TM run on triclinic NaAg2BiBrCl5 (P1, #1) (remark: doubtful: it includes the strain energy of another functional's geometry) finished: alloy formation enthalpy from the R3 parent compounds NaAg2BiBr6 and NaAg2BiCl6 = 1.238 meV per atom
rVV10 run on triclinic NaAg2BiBr3Cl3 (P1, #1) (remark: doubtful: it includes the strain energy of another functional's geometry) finished: alloy formation enthalpy from the R3 parent compounds NaAg2BiBr6 and NaAg2BiCl6 = 3.037 meV per atom